Simulation summary

CaPb2Te3(010) surface (#71), 12.8 Å film
functional: DFT (LDA)
remark: doubtful: it includes the strain energy of another functional's geometry
surface energy γ: 0.31 J/m^2

Ba3Sr2In4 (#164)
functional: hybrid DFT (HSE06)
DOS near E_F (about ±0.2 eV): 0.633 states/eV per atom

SnGe2C (#187), neutral interstitial carbon, 32-atom cell
functional: DFT (r2SCAN)
largest displacement magnitude among host-lattice atoms: 0.575 Å

Zr4GaPN2 (#187)
functional: hybrid DFT (HSE06)
remark: doubtful: it includes the strain energy of another functional's geometry
E_form: -1.43 eV per atom

Sc3Ir2In3 (#189), neutral scandium-on-iridium antisite defect, 24-atom cell, from the pure elements
functional: SevenNet-0 (machine-learned potential)
remark: doubtful
formation enthalpy: 1.46 eV

In2SeS (#187), phosphorus substituting for selenium, 25% P
functional: rev-vdW-DF2
remark: doubtful
M_tot per cell: 0.100 μB
maximum local spin moment: 0.025 μB

Zr5GaSn3 (#193), tantalum substituting for zirconium (8-fold site), 1 in 20
functional: hybrid DFT (HSE06)
DOS near E_F (about ±0.4 eV): 0.472 states/eV per atom

PtS2Cl2 (C2/m)
functional: SevenNet-l3i5+D3(BJ) (machine-learned potential)
remark: doubtful: it relaxed to a cell whose proportions differ from the given one's by over 8%
E_form: -0.50 eV per atom